{"compound": "a free-standing (001) film of 6 cation layers cut from brookite (Pbca) TiO2", "system": "indexed on a 9.2 × 5.4 × 5.1 Å cell, with 1 H2O taken up on each face per 50 Å² cell", "method": "one-shot HSE06 on r2SCAN+rVV10 orbitals and geometries", "remark": "not checked against measurements; these methods wrongly put other TiO2 phases below rutile", "0 K formation energy E_f relative to bulk rutile (P42/mnm) and H2O(g) [meV per cation]": 130.5, "bulk energy of the corresponding polymorph with respect to rutile (P42/mnm) [meV per cation]": -42.7}
{"compound": "pristine Co(0001)", "system": "MoO2Cl2 adsorbed on a full inhibitor layer of 3-hexyne (bound by hexyne → C6H9* + ½ H2; 3.4 per nm²), less one molecule per cell,, 1.47 nm² cell", "method": "r2SCAN+rVV10", "remark": "the reference layer relaxed to a lower form", "shortest adsorbate–surface Mo–Co distance (Mo of the adsorbate, Co of the surface) [Å]": 2.30, "Mo height of the precursor above the pristine layer's top heavy atom [Å]": -2.1, "adsorbate net charge from Bader analysis [e]": -1.30}